Simulation summary

Stillinger-Weber (force field) predicts that CdHgS2 (P3m1) (+2.4% biaxial strain in the (10-10) plane, other dimensions held) has a minimum optical phonon frequency ω<sub>min</sub> at the Γ point (imaginary modes negative) of 72.74 1/cm.